Computed values

## 4H-SiC, Fe on the C site (Fe_C), 4H polytype, quasi-cubic (k) C site, charge +2, 2 unpaired electrons, Fe relaxed off the site
r2SCAN + T-matrix results
remark: not checked against measurements; the defect's scattering is probably a little low; a weak resonance can come from the cell's size; leaves out scattering by the defect's spin or reorientation
resonant phonon-scattering frequency: 3.9 THz